The reaction [C6H6N]* + Hf(OtBu)4 → OtBu* + [C6H6N]Hf(OtBu)3 (Hf(OtBu)4 = tetrakis(tert-butoxo)hafnium) at a full inhibitor layer of aniline (bound by aniline + OH* → C6H6N* + H2O; 4.2 per nm²), less one molecule per cell, on amorphous HfO2 surface with an OH density of 6.7 nm⁻² (surface cell area 1.19 nm², p = 10 Pa) was studied in transition-state theory on rev-vdW-DF2//r2SCAN+rVV10 (remark: not checked against measurements; an unconfirmed saddle; crowded by its periodic images; one patch of a glass that a learned potential made; with estimated vibrations), where its log10(net TOF / s⁻¹) at 150 °C, without competing reactions equals -20.6, its log10(net TOF / s⁻¹) at 250 °C, without competing reactions equals -17.8 and its log10(net TOF / s⁻¹) at 350 °C, without competing reactions equals -16.0.
Within PBEsol, Al migration by the vacancy mechanism in MnP-type NiSi (Pnma) (path: the lowest for long-range travel along one line, on Ni's site, paired with a vacancy of Ni) (remark: a rival form or path lies close; not checked against measurements) is found to have a volume of migration, defined as +∂Em/∂p of 6.7 Å3, a strain derivative of the migration barrier for biaxial strain in the (001) plane (tensile positive) of -163 meV/% and a change in migration barrier per unit tensile strain, uniaxial stress along [100] of -99 meV/%.
Within r2SCAN+rVV10, one CO2 molecule in organosilicate glass (SiCOH) with two methyl groups to three Si (modelled as Si27C18O45H54) (at one cell's bottleneck, centred 1.95 Å from the nearest atom of the undisturbed glass, closest contact O to H 2.27 Å) (remark: the glass is a bond-switching model) is found to have a jump distance of 2.0 Å, a largest net host-atom displacement for the hop across the barrier of 0.8 Å, a hopping barrier for that one jump from its shallower minimum, using coarser settings of 0.03 eV and a saddle-point energy of that single hop relative to its lower-energy endpoint (lower-precision settings) of 0.14 eV.
electron-induced dipolar dissociation (DD) of an isolated NbH molecule into Nb⁺ and H⁻ was studied in B2GP-PLYP-D3(BJ)//ωB97X-D3(BJ) (remark: not checked against measurements; an atom's spin-orbit lowering may be too small), where its thermodynamic threshold (T = 0 K) equals 8.81 eV.
Within detailed balance with unit sticking on optB88-vdW//rev-vdW-DF2, AlH2Cp adsorbed on Al-terminated Al3Ta(110) (remark: the same calculation in rev-vdW-DF2 missed its lab check on binding energies) is found to have a log10(kd/s⁻¹) for desorption at 200 °C of -7.1, a log10(kd/s⁻¹) for desorption at 300 °C of -2.7 and a log10(kd/s⁻¹) for desorption at 400 °C of 0.4.
Cu substituting for Al at the Σ5 (310)[001] symmetric tilt grain boundary in CsCl-type NiAl (one solute atom per 0.78 nm²) was studied in PBEsol (remark: not checked against measurements), where its solute segregation energy to the energetically preferred site from a substitutional site in bulk NiAl (negative if bound) equals -0.51 eV.
Within r²SCAN, antipolar orthorhombic (Pbca) ZrO2 with In on 12.5% of the cation sites and compensating vacancies on 3.12% of the O sites (stress-free, one quasi-random Zr28In4O62 cell) (remark: not checked against measurements) is found to have a pseudocubic lattice parameter, shortest axis of 5.071 Å, an intermediate pseudocubic lattice constant of 5.124 Å and a longest cell edge in the pseudocubic setting of 5.266 Å.
the electron-impact fragmentation of CF3CH=CHF gas into the cation CHFCHCF2⁺ and the atomic anion F⁻ (parent molecule: (E)-1,3,3,3-tetrafluoropropene) was studied in r2SCAN-D4//ωB97X-D3(BJ) (remark: not checked against measurements), where its thermodynamic threshold (T = 0 K) equals 9.06 eV.
A Ga atom (bonded to 4 O; 2.49 Å from the defect) at interstitial H (charge -1; as H on metal; nearest metals Ga at 1.6 Å, Ga at 2.5 Å, In at 2.7 Å, Ga at 3.2 Å and Ga at 3.8 Å) in low-density amorphous InGaZnO4 (5.24 g/cm³) was studied in r²SCAN (remark: not checked against measurements; a learned potential made the glass; usually not the lowest form at this charge; without the cell's charged background, about 0.2 eV higher per unit of positive charge; with the core hole its sign may differ), where its initial-state ΔBE(Ga 1s) vs. the Ga mean in the defect-free film equals -0.15 eV and its ΔEB(Ga 1s, initial state) with respect to the same site in the defect-free cell equals 0.03 eV.
gaseous SiF4 (name: silicon tetrafluoride) was studied in ωB97M-V//ωB97X-D3(BJ) (remark: the ion is at best metastable), where its adiabatic electron affinity equals -0.36 eV.
Within rev-vdW-DF2, N2H4(ads) on Pt(111) (remark: this method missed its lab check on binding energies) is found to have a ΔG_ads (harmonic approximation, 200 °C, 10 Pa) of -0.30 eV, a ΔG_ads (harmonic approximation, 300 °C, 10 Pa) of -0.06 eV and a ΔG_ads (harmonic approximation, 400 °C, 10 Pa) of 0.17 eV.
Within harmonic transition-state theory on RPBE//rev-vdW-DF2, the reaction Si(CH3)(OC(CH3)(CHC(CH3)(O)))* → acac* + SiCH3* on Co(0001) (acac: acetylacetonate) is found to have a 200 °C forward rate constant, log10(k/s⁻¹) of 5.9, a 300 °C forward rate constant, log10(k/s⁻¹) of 7.1, a 400 °C forward rate constant, log10(k/s⁻¹) of 7.9 and a log10 of the backward rate constant in site⁻¹ s⁻¹ at 300 °C and unit coverages of 7.3.
the gas-phase dissociative electron attachment e⁻ + Si(OEt)2 → Si(OEt)⁻ + OEt was studied in ωB97M-V//ωB97X-D3(BJ) (remark: not checked against measurements; a structure keeps a stray imaginary mode), where its thermodynamic threshold (T = 0 K) equals 4.42 eV.
Within r2SCAN+rVV10//rev-vdW-DF2, SiBr2N(CH3)2* → SiBrN(CH3)2* + Br* on the Si-terminated Mo3Si(110) surface (remark: not checked against measurements) is found to have an energy change of the surface reaction, each species adsorbed on its own of -0.09 eV.
gaseous HCNH (name: iminomethyl radical) was studied in ωB97M-V//ωB97X-D3(BJ), where its C 2p weight in the excess-electron MO of the relaxed anion equals 48 %, its N 2p weight in the excess-electron MO of the relaxed anion equals 20 %, its C 2s weight in the excess-electron MO of the relaxed anion equals 15 %, its H 1s weight in the excess-electron MO of the relaxed anion equals 5 %, its contribution from outside the free atoms' occupied shells to the extra electron's orbital in the optimised anion equals 9 % and its rms radius of the added electron's orbital at the anion equilibrium geometry equals 1.6 Å.
the second transition state in the aqueous cleavage of the Ga-O bond of Ga(OH)2(H2O)-OSi(OH)3 (a cluster model of a silicate of Ga) by HCl (3 further explicit waters, etchant at 1 mol/L, its parts already together, a path on which the metal first binds the new group; at this point: H transfer) was studied in ωB97M-V/SMD//B3LYP-D4, where its Ga–O(leaving group) Wiberg bond index equals 0.48, its intrinsic atomic orbital (IAO) charge on the Ga center equals 1.23 e and its leaving-oxygen IAO charge equals -0.91 e.